Simulation summary

formula	symmetry	functional	formation energy from the elements [eV per atom]
ordered NaLiS0.5Se0.5	#99	DFT-HSE06	-1.30